Calculated properties

compound	symmetry	case	method	remark	result
Ti6Co5Cu	Immm	-	PBEsol	-	length of lattice vector a 4.179 Å; lattice parameter b 5.902 Å; c-axis lattice parameter 12.55 Å; theoretical density 6.926 g/cm^3; mean nearest-neighbour distance 2.538 Å; shortest interatomic contact 2.527 Å
HfTaGe(100) surface	I4/mmm	film thickness 7.7 Å	PBEsol	-	WF 4.29 eV
Ge$_{2}$STe(100) surface	P2$_{1}$/m	film thickness 11.5 Å	HSE06	-	ionization potential 4.80 eV
HfCu$_{2}$	P6/mmm	substitutional Ag impurity at the Cu site, substituted fraction x = 1/24	r²SCAN	-	substitution energy 0.53 eV
BeZnTe$_{2}$(010) surface	Cm	film thickness 10.3 Å	HSE06	-	mean nearest-neighbour distance 2.465 Å; film thickness measured between the outermost atomic centers 8.817 Å; shortest interatomic contact 2.366 Å
YHfB4	P-3m1	Zr substituting for Hf, 1 in 9	PET-OMat-S (machine-learned potential)	-	substitution energy 0.07 eV
BaSrSn$_{2}$F$_{12}$	R-3m	-	HSE06	-	cell volume per atom 14.7 A^3/atom
ZrMo$_{4}$(100) surface	I4/m	film thickness 14.3 Å	r²SCAN	-	mean nearest-neighbour distance 2.684 Å; film thickness measured between the outermost atomic centers 12.99 Å; shortest interatomic contact 2.538 Å
Cs2SiH2F4	C2/m	(010) surface, 8.8 Å film	PBEsol	-	ionization potential 5.67 eV
Ag$_{2}$ClF$_{2}$	Fddd	-	r2SCAN+D3(BJ)-ATM	-	E$_{f}$ -1.04 eV per atom
IrF$_{3}$ (iridium trifluoride)	R-3c	(11-20) facet, film thickness 4.9 Å	HSE06	-	ionization potential 7.70 eV
Mg$_{13}$Ag$_{2}$	P-1	substitutional Pb impurity at the Ag site, substituted fraction x = 1/6	r²SCAN	doubtful	density of states N(E) averaged over approximately E$_{F}$ ± 0.4 eV 0.329 states/eV per atom
Ba2LaRh	P4/nmm	(101) surface, 12.0 Å film	PBEsol	-	WF 2.46 eV
Sc$_{4}$HfTiO$_{10}$	Cm	neutral antisite Ti on the Sc sublattice (site 2 of 4), simulation box of 48 atoms	HSE06	-	computed width of the largest electronic gap close to E$_{F}$ 3.669 eV; computed gap between the highest occupied and lowest unoccupied levels 1.303 eV; total magnetic moment per cell 1 Bohr magnetons; highest spin magnetic moment among all atomic sites 0.661 Bohr magnetons
Cu$_{2}$GeTe$_{3}$ (copper germanium telluride)	Cm	substitutional C impurity at the Ge site, substituted fraction x = 1/5	r²SCAN	-	density of states N(E) averaged over approximately E$_{F}$ ± 0.4 eV 0.248 states/eV per atom
Cd$_{2}$SeTe(100) surface	P4/nmm	film thickness 8.3 Å	sX-LDA	-	computed minimum direct band gap 1.393 eV
TiRu$_{6}$Si$_{5}$	C2/m	neutral vacant Ru site (next to 6 Ru, 7 Si and 1 Ti), simulation box of 36 atoms	r2SCAN+SOC	-	density of states N(E) averaged over approximately E$_{F}$ ± 0.4 eV 0.194 states/eV per atom
Co$_{6}$BGe$_{2}$	P-62m	-	r²SCAN	-	density of states N(E) averaged over approximately E$_{F}$ ± 0.4 eV 0.817 states/eV per atom; degree of spin polarisation around E$_{F}$ -71.63 %; highest spin magnetic moment among all atomic sites 1.349 Bohr magnetons
AgCu$_{7}$	I4/mmm	-	vdW-DF3-opt2	-	density of states N(E) averaged over approximately E$_{F}$ ± 0.2 eV 0.302 states/eV per atom
Zr$_{3}$FeCu	C2/m	-	PET-OMat-S (machine-learned potential)	doubtful	cell volume per atom 18.7 A^3/atom
Rh$_{8}$PbGe$_{5}$Si$_{2}$	P1	two dopants in close proximity	HISS	-	density of states N(E) averaged over approximately E$_{F}$ ± 0.4 eV 0.261 states/eV per atom
Ta2MnFe7Cd2	Pm	-	r²SCAN	doubtful: it includes the strain energy of another functional's geometry	ΔH$_{mix}$ relative to TaFe$_{4}$Cd (F-43m) and TaMn$_{4}$Cd (F-43m) -2.877 meV/atom
Ag$_{2}$HgGeS$_{3}$Se(010) surface	Cm	film thickness 15.9 Å	HISS+SOC	-	ionization potential 7.00 eV
HfSnO$_{4}$	Pmmm	substitutional La impurity at the Hf site (site 2 of 2), substituted fraction x = 1/4	r2SCAN+rVV10	doubtful: the moment doesn't fit the electron count, so bands are partly filled on this k-mesh	total magnetic moment per cell 0.813 Bohr magnetons; highest spin magnetic moment among all atomic sites 0.142 Bohr magnetons
Fe$_{7}$Co$_{5}$Ni$_{2}$	P4/mmm	-	EAM (force field)	-	G$_{VRH}$ 60.37 GPa; VRH-averaged elastic modulus E 161.8 GPa; C$_{11}$ 195.2 GPa; C$_{12}$ 155.4 GPa; C$_{13}$ 154.9 GPa; C$_{33}$ 194.3 GPa
Pd12Al3Cd	Im-3m	-	r²SCAN	-	density of states N(E) averaged over approximately E$_{F}$ ± 0.4 eV 0.738 states/eV per atom
Ruddlesden-Popper strontium orthotitanate	-	substitutional Zr impurity at the Ti site, substituted fraction x = 1/5	PBEsol	-	length of lattice vector a 3.921 Å; c-axis lattice parameter 12.56 Å; doped-site bond distance d$_{avg}$, averaged over the 6 nearest neighbours 2.056 Å; change in average atomic volume 2.634 %
In$_{2}$SSe$_{2}$	C2/m	-	rVV10	-	minimum optical phonon frequency ω$_{min}$ at the Γ point (imaginary modes negative) 21.81 1/cm
Pd$_{13}$Te$_{3}$	Fd-3m	substitutional Se impurity at the Te site (site 1 of 2), substituted fraction x = 1/6	r²SCAN	-	substitution energy 0.37 eV
Zn$_{2}$TiSnO$_{6}$	R3	-	PBEsol	-	K$_{0}$ 195 GPa
Sn$_{4}$S$_{5}$SeTe$_{2}$	Pm	substitutional As impurity at the S site (site 5 of 5), substituted fraction x = 1/10	r2SCAN+D3(BJ)	-	length of lattice vector a 6.529 Å; lattice parameter b 3.772 Å; c-axis lattice parameter 12.57 Å; doped-site bond distance d$_{avg}$, averaged over the 3 nearest neighbours 2.651 Å; change in average atomic volume 0.618 %
Zr$_{2}$PtS$_{6}$	P-3m1	neutral vacant Pt site, 36-atom host supercell, chemical potentials taken from the elemental phases	HSE06+D3(BJ)	doubtful: it includes the strain energy of another functional's geometry	E$_{f}$ 4.31 eV